Calculated properties

We ran HSE06 on CuSO4 [I-4] (on the lattice of AgSO4) and found that its largest spin moment on one atom is 0.791 μB. When unstrained CuSO4 (CuSO4 type, Pnma) is measured, the ordered moment is 0.8 μB (for Cu, neutron diffraction). When CoPt2In3 [P-3m1] is calculated with PBEsol, the density of states within about 0.2 eV of the Fermi level is 0.607 states/eV per atom, the spin polarisation near the Fermi level is -43.75 %, the largest spin moment on one atom is 1.093 μB, the magnetocrystalline anisotropy (positive for an easy axis) is -0.014 meV/atom, the magnetocrystalline anisotropy per volume (positive for an easy axis) is -0.136 MJ/m³ and the orbital moment of the most magnetic element is 0.095 μB.